CoCu3 (space group Fm-3m); r2SCAN; density of states within about 0.2 eV of the Fermi energy: 0.439 states/eV per atom; Fermi velocity averaged over the Fermi surface: 7.535 10⁵ m/s; near-E<sub>F</sub> spin polarization: -33.56 %; highest spin moment of any atom: 1.917 μB
NbWCN (space group P3m1), +1.5% biaxial strain in the (0001) plane; LDA; density of states within about 0.2 eV of the Fermi energy: 0.167 states/eV per atom; Fermi velocity averaged over the Fermi surface: 3.176 10⁵ m/s